First-principles data

Calculations on wurtzite GaN co-doped with Mg (16.7% of cation sites) and Ge (16.7% of cation sites) (zero stress, one Ga32Mg8Ge8N48 SQS supercell, best unconstrained minimum-energy path found for switching 48 f.u.) with PBEsol (remark: not checked against measurements) yield an energy barrier to polarisation reversal, ΔEb of 98.7 meV per formula unit.

Calculations on a C atom (in C2H5Al; bonded to 3 H and C) of the adsorbed product of the step O-H* + O-AlEt2* → (O)2AlEt* + C2H6 (earlier: AlEt3 monomer binds at O-H and loses Et as C2H6) on hydroxylated α-Al2O3(0001), with 15.3 bridging OH per nm² (coverage 0.73 per nm²) with r2SCAN+rVV10 (remark: the product may have lower forms) yield a d_min(C–H) of 1.09 angstrom, a length of the longest carbon–hydrogen bond of 1.10 angstrom and a height relative to the topmost heavy atom of the surface before adsorption of 3.1 angstrom.